Computed values

According to PBEsol, Pb3S2Se in Immm has a formation energy from the elements of -0.55 eV/atom.